Computed values

[DD-r2SCANH] MgPbZn4Te6 (magnesium lead zinc telluride) in No. 156: theoretical E_gap = 1.51 eV
[HSE] Nb2VAu2 in I4/mmm: lowest zone-center optical phonon frequency (negative if imaginary) = 63.75 cm⁻¹
[HSE] BaMn2Si2 (barium manganese silicide) in No. 139 (remark: doubtful: it relaxed to a cell whose proportions differ from the given one's by over 8%): electronic density of states near the Fermi level (within about 0.2 eV) = 0.108 states/eV per atom, highest spin magnetic moment among all atomic sites = 4.368 Bohr magnetons
[PET-OMAD-S (machine-learned potential)] WNb2Si3C6 in No. 156, +2% strain applied along the [1-100] axis: volume = 12.0 Å3/atom
[GGA-PBEsol] CrV2MoN4 (chromium vanadium molybdenum nitride) in No. 164, +2% (0001) biaxial strain: electronic density of states near the Fermi level (within about 0.2 eV) = 0.396 states/eV per atom, strain-induced change in total energy = 15.45 meV atom⁻¹, average in-plane stress (σxx + σyy)/2 (tensile > 0) = 14.09 GPa
[r²SCAN] CrB-type NbB, +1.5% (001) biaxial strain: optical reflectivity at a wavelength of 589 nm = 52.39 %, index of refraction at 589 nm = 3.187, k at 589 nm = 3.041, index of refraction at 193 nm = 1.899, k at 193 nm = 2.241
[SOGGA] Ti4IrNi3 intermetallic in No. 166, +0.8% (0001) biaxial strain: volume = 13.5 Å3/atom
[HSE] SrCaO2 in R-3m, -2% biaxial strain in the (0001) plane: lattice parameter a = 3.455 Å, c = 17.51 Å, calculated density = 4.395 g/cm^3, mean nearest-neighbor separation = 2.448 Å, minimum distance from Sr to its nearest neighbors = 2.521 Å, maximum first-shell bond length around strontium = 2.521 Å
[LDA] N in No. 20, P = 2 GPa: volume = 14.4 Å3/atom
[r2SCAN+D3(BJ)] C7H7ClO4 in No. 2, P = 1 GPa (remark: without LO-TO splitting): highest-frequency Γ mode without LO–TO splitting = 3599 cm⁻¹
[r²SCAN] Y2TaCo2 intermetallic in No. 71, -3% (001) biaxial strain: electronic density of states near the Fermi level (within about 0.2 eV) = 0.868 states/eV per atom, strain-induced change in total energy = 25.60 meV atom⁻¹, average in-plane stress (σxx + σyy)/2 (tensile > 0) = -7.494 GPa
[LDA] MnAu2Sn intermetallic in No. 225: net magnetization = 1.01 μB per atom